First-principles data

formula & system & theory & remark & activation barrier (from the adsorbed state) [eV] & transition-state energy (relative to the separated reactants) [eV] & reverse barrier (from the adsorbed products) [eV] \\
\hline
Si(100)-(2×1) with one OH and one H on each dimer, all OH on the same side of the dimer row & etch step (*Si)2(*SiH)Si(OH) + HF(g) + HF(g) → (*Si)2SiF(OH) + *SiH2 + HF(g) (HF breaking the Si-Si dimer bond, with a second HF as the proton's relay), surface unit cell of 1.18 nm² & RPBE//r2SCAN+rVV10 & r2SCAN+rVV10 missed its lab check on barriers; a higher saddle may lie on the way; the surface is metastable, as it has a lower form & 1.82 & 1.05 & 2.09 \\